First-principles data

## AsB₂P in No. 122
TASK results
calculated E_gap: 1.49 eV

## tantalum tungsten sulfide (TaWS₅) in No. 15, at 3 GPa
mBEEF results
calculated E_gap: 0.00 eV

## strontium copper gold oxide (Sr₂CuAuO₄) in No. 12
HSE06 hybrid DFT results
calculated E_gap: 2.58 eV

## intermetallic Pd₃CoPtNi₅ in No. 6, +3% biaxial strain in the (001) plane
BEEF-vdW results
calculated E_gap: 0.00 eV